formula  system  theory  remark  result
a free-standing (010) film of 6 cation layers cut from polar orthorhombic (Pmn21) HfO2  indexed on a 3.4 × 5.1 × 3.8 Å cell, with 1 H2O taken up on each face per 26 Å² cell  HSE06 on r²SCAN+rVV10 geometries  not checked against measurements; sensitive to the arrangement of H  magnitude of the difference between its faces' vacuum levels 0.01 eV; change in ionisation energy from the bare film (from the bulk band edge, mean of both faces) -1.71 eV
a-In–Ga–Zn–O with cation ratio In:Ga:Zn = 1:2:1  O atom (bonded to 1 Ga and 3 Zn; 3.65 Å from the defect) at interstitial H (charge -1; as H on metal; nearest metals Ga at 1.6 Å, In at 2.1 Å, Zn at 2.9 Å, Zn at 3.4 Å and Zn at 3.4 Å)  HSE06 on r²SCAN geometries  such values missed their lab check; a learned potential made the glass; usually not the lowest form at this charge; includes a lasting rearrangement of the glass  quadrupole coupling C_Q of ¹⁷O 4.91 MHz
amorphous In-Ga-Zn oxide (In:Ga:Zn = 1:3:6)  O atom (bonded to 1 Ga and 3 Zn at 1.91 to 2.10 Å), defect-free, quenched sample 6  HSE06 on r²SCAN geometries  such values missed their lab check; a learned potential made the glass; the sign means little, as η is near 1  quadrupole coupling C_Q of ¹⁷O -2.51 MHz
first intermediate in the aqueous cleavage of the Si-Si bond of SiF3-SiH2PH2 (a cluster model of phosphorus-doped silicon) by F⁻  3 further explicit waters, etchant at 1 mol/L, associative path; at this point: adduct  B3LYP-D4/C-PCM  -  Si-Si distance (bond to the leaving group) 2.342 Å